DFT results

* orthorhombic manganese telluride MnTe (Cmc2₁, no. 36), +1.2% biaxial strain in the (100) plane: SevenNet-0+D3(BJ) (machine-learned potential) (remark: doubtful) E_strained − E_unstrained 1.441 meV/atom, average in-plane normal stress (+ tensile, − compressive) 0.628 GPa
* monoclinic CsNbRb₂Se₃Te (Cm, no. 8), +1% uniaxial strain along [010]: PBEsol E_strained − E_unstrained 0.162 meV/atom, applied uniaxial stress (σ > 0 for tension) 0.134 GPa
* monoclinic mercury molybdenum oxide HgMoO₄ (C2/c, no. 15), +2.4% biaxial strain in the (100) plane, other dimensions held: MACE-MPA-0 (machine-learned potential) E_strained − E_unstrained 5.163 meV/atom, average in-plane normal stress (+ tensile, − compressive) 2.144 GPa
* orthorhombic Cu₂S₃Si (Cmc2₁, no. 36), -3% biaxial strain in the (001) plane, other dimensions held: SevenNet-l3i5 (machine-learned potential) E_strained − E_unstrained 19.98 meV/atom, average in-plane normal stress (+ tensile, − compressive) -6.393 GPa
* monoclinic lithium yttrium lutetium arsenide Li₆YLuAs₄ (C2/m, no. 12), +2% biaxial strain in the (100) plane: PET-OMat-S (machine-learned potential) E_strained − E_unstrained 5.854 meV/atom, average in-plane normal stress (+ tensile, − compressive) 2.591 GPa
* monoclinic CdHgMgTe₄Zn (Cm, no. 8), -1% biaxial strain in the (010) plane: SevenNet-l3i5 (machine-learned potential) E_strained − E_unstrained 1.108 meV/atom, average in-plane normal stress (+ tensile, − compressive) -0.510 GPa
* cubic barium gold phosphide Ba₂AuP (Fm3̄m, no. 225), -1.5% biaxial strain in the (111) plane: r²SCAN E_strained − E_unstrained 3.036 meV/atom, average in-plane normal stress (+ tensile, − compressive) -1.068 GPa
* marcasite-type As₂Ru, +3% uniaxial strain along [001]: LDA E_strained − E_unstrained 10.06 meV/atom, applied uniaxial stress (σ > 0 for tension) 6.631 GPa
* CdZnTe2 (Pmm2), -2% biaxial strain in the (001) plane: PET-OMat-S (machine-learned potential) E_strained − E_unstrained 3.927 meV/atom, average in-plane normal stress (+ tensile, − compressive) -0.974 GPa
* tetragonal potassium silver selenide KAgSe (P4/nmm, no. 129), +3.6% shear strain between [001] and [110]: PBEsol E_strained − E_unstrained 1.290 meV/atom, shear stress component 0.460 GPa
* InAl3Sb4 (I-42m), +2% biaxial strain in the (100) plane, other dimensions held: PET-OMAD-S (machine-learned potential) E_strained − E_unstrained 7.492 meV/atom, average in-plane normal stress (+ tensile, − compressive) 1.943 GPa
* 2H-CuO₂Y (P6₃/mmc, no. 194), +3.6% shear strain between [11-20] and [1-100]: TM E_strained − E_unstrained 3.571 meV/atom, shear stress component 2.073 GPa
* tetragonal magnesium zinc telluride MgZnTe₂ (P4̄m2, no. 115), -2.25% biaxial strain in the (001) plane: r2SCAN+D4 E_strained − E_unstrained 5.382 meV/atom, average in-plane normal stress (+ tensile, − compressive) -1.281 GPa
* orthorhombic intermetallic MgPt₅ (Cmmm, no. 65), +1.5% uniaxial strain along [100], other dimensions held: PET-OMAD-S (machine-learned potential) E_strained − E_unstrained 3.107 meV/atom, applied uniaxial stress (σ > 0 for tension) 4.361 GPa
* monoclinic Au₂CsK₂P₂Rb (Pm, no. 6), -2% biaxial strain in the (001) plane: r2SCAN+D3(BJ) E_strained − E_unstrained 1.970 meV/atom, average in-plane normal stress (+ tensile, − compressive) -0.544 GPa
* monoclinic potassium calcium chloride K₂CaCl₄ (C2/m, no. 12), +1% biaxial strain in the (010) plane: MACE-MPA-0 (machine-learned potential) E_strained − E_unstrained 0.565 meV/atom, average in-plane normal stress (+ tensile, − compressive) 0.287 GPa